DFT results

We ran r²SCAN-D4//ωB97X-D3(BJ) on the gas-phase dissociative ionization e⁻ + EtC≡CEt → CH3CH2CC⁺ (rearranged) + C2H5 + 2 e⁻ (parent molecule: 3-hexyne) and found that its minimum energy thermochemically required for the reaction at 0 K is 12.88 eV.

We ran ωB97M-V//ωB97X-D3(BJ) on the process GeS(g) + e⁻ → Ge⁺(g) + S(g) + 2e⁻ (remark: not checked against measurements) and found that its minimum energy thermochemically required for the reaction at 0 K is 13.23 eV.

We ran r²SCAN-D4//ωB97X-D3(BJ) on electron-induced dipolar dissociation (DD) of an isolated ZrF molecule into Zr⁺ and F⁻ (remark: not checked against measurements; a ground state's spin is unsure; an atom's spin-orbit lowering may be too small) and found that its minimum energy thermochemically required for the reaction at 0 K is 9.56 eV.

When the gas-phase dissociative electron attachment e⁻ + WOBr3 → WBr3⁻ + O is calculated with B2GP-PLYP-D3(BJ)//ωB97X-D3(BJ) (remark: not checked against measurements), the minimum energy thermochemically required for the reaction at 0 K is 5.41 eV.